Simulation summary

VTaNbIr (F-43m) by r2SCAN+SOC → formation enthalpy -0.41 eV atom⁻¹
Sr2CdBi2 (Cmc21) by SevenNet-l3i5+D3(BJ) (machine-learned potential) (remark: doubtful: it relaxed to a cell whose proportions differ from the given one's by over 8%) → cell volume per atom 33.5 A^3/atom
F₆MgZn₂ (P3̄1m, No. 162) by DFT (PBEsol) → ΘD (elastic) 454.2 K
P₄RuSn₄ (P1, No. 1) by PET-MAD-S 1.6 (machine-learned potential) → K0 87 GPa
InGaAlN3 (P3m1), +2% uniaxial strain along [0001] by r2SCANh → calculated direct band gap 1.688 eV
AlC₂Hf₄Te (P6̄m2, No. 187) by DFT (r2SCAN) → density of states within about 0.2 eV of the Fermi energy 0.187 states/eV per atom
As₂VZr (P6₃mc, No. 186), lattice fixed to that of ZrTiAs₂ by optB88-vdW → net magnetization 0.39 μB per atom
Co₃GaSc₂ (R3̄m, No. 166), +1% strain along the [11̄00] axis, no transverse cell relaxation by DFT (PBEsol) → lowest zone-center optical phonon frequency (negative if imaginary) 92.72 cm⁻¹
CuHfSe₃Tl (Cmcm, No. 63) by hybrid DFT (HSE06) → calculated electronic band gap 1.14 eV
PtSi₂Y₃Zn₃ (P6̄2m, No. 189) by DFT (PBEsol) → C33 159.1 GPa, C44 85.16 GPa, Poisson's ratio νH in the Hill approximation 0.268, vL (polycrystal) 4.934 km/s, polycrystalline transverse sound velocity 2.777 km/s, ΘD (elastic) 347.1 K
TaNbW6 (P4/mmm) by DFT (PBEsol) → density of states within about 0.2 eV of the Fermi energy 0.374 states/eV per atom, G_Hill 129.1 GPa, E_VRH 337.6 GPa, C11 456.2 GPa, C12 222.4 GPa, C13 195.6 GPa
ordered MgGe₀.₅Si₀.₅ (Amm2, No. 38) by DFT (PBEsol) → cell volume per atom 19.0 A^3/atom